VO (C2/m)
functional: r2SCAN
calculated bandgap: 1.08 eV

BaCoF5 (C2/m)
functional: r²SCAN+U
largest local moment: 3.08 μ_B
magnetization: 0.00 T
FM stabilisation energy against the most favourable competing order: -55.1 meV per magnetic atom

Cr2UO6 (P-31m)
functional: r²SCAN+U
calculated bandgap: 1.22 eV

CaMgPd (Pnma)
functional: r2SCAN
calculated bandgap: 0.00 eV

LuTaC2 (R-3m)
functional: r2SCAN
net magnetization: 0.00 μ_B/atom

Ba3Ir(CN)3 (P63/m)
functional: HSE06
calculated bandgap: 1.13 eV

YPtSi (P-6m2)
functional: r2SCAN
E_f: -1.26 eV/atom

SrRu2As2 (I4/mmm)
functional: PBEsol
crystallographic density D_x: 7.67 g/cm³
DOS at the Fermi level: 0.33 per eV per atom